Computed values

Task: estimate the DFT (r2SCAN) result for the (100) surface of CrNiB3 in Cmcm (ending in CrNiB3 over CrNiB3).
Answer: local magnetic moment of the topmost Cr atoms 2.83 μB

Task: estimate the DFT (r2SCAN) result for the (112) surface of Ti2OF5 in I4/mmm (ending in half a plane of Ti2F2 over OF3).
Answer: local magnetic moment of the topmost Ti atoms 0.07 μB